Formula & Space group & System & Theory & Remark & Surface energy [J/m²] \\
\hline
Zr30Ag5In12Ga & I422 & (001) surface & DFT-PBEsol & - & 1.6 \\
Tc$_2$Si & I4/mmm & (102) surface & DFT-r2SCAN & - & 2.5 \\
BiHf$_4$Zr$_3$O$_{16}$ & P1 & (-212) surface & DFT-r2SCAN & may be polar & 1.2 \\
Al$_3$O$_3$(PO$_4$) & C2 & (100) surface, different surface termination & DFT-r2SCAN & - & 2.4 \\
HfSn$_4$O$_{10}$ & Pmma & (001) surface & DFT-r2SCAN & - & 1.3 \\
B2 ZrCo & Pm-3m & (221) surface & DFT-r2SCAN & - & 2.2 \\
Be$_2$BPN$_4$ & I-4 & (101) surface & DFT-PBEsol & may be polar & 3.1 \\
ordered MgSn$_{0.5}$Si$_{0.5}$As$_2$ & I-4 & (102) surface & r2SCAN+rVV10 & - & 0.8 \\